Computed values

aniline adsorbed on amorphous Si3N4 with 4.3 F and 4.3 NH per nm², molecularly adsorbed at 0.86 per nm² by r2SCAN+rVV10 (remark: one small patch, and a learned potential made the glass; the surface is metastable, as it has a lower form) -> min. d(N–Si), adsorbate N to surface Si 2.12 angstrom, H-bond distance (shortest), adsorbate N-H donor, H···N acceptor 2.04 angstrom, largest-magnitude change in C-N bond length on adsorption (signed) 0.045 angstrom, largest-magnitude change in N-H bond length on adsorption (signed) 0.018 angstrom
h-boron nitride, B-on-N antisite defect (BN), at the measured lattice, charge -1, spin 1/2, about C3v symmetry, nucleus: B with 3 N at 1.46 Å, 2.93 Å from the atom with the most spin, mean of 3 alike by PBEsol on HSE06 geometries -> isotropic component of the boron-11 hyperfine interaction 0.71 MHz, axial part b of the boron-11 hyperfine tensor (where A∥ = a + 2b) 1.14 MHz, ¹¹B quadrupolar coupling constant CQ 3.45 MHz, N↑ − N↓ in the atom's Voronoi cell 0.018 electrons